{"compound": "hexagonal Ga2S3", "measured": "Ga2S3 (α): band gap 3.42 eV (77 K, transmission and reflectivity)", "method": "HSE", "calculated band gap [eV]": 2.93}
{"compound": "La2Mo3O12", "space_group": "No. 15", "method": "HSE", "net magnetization [μB/atom]": 0.00}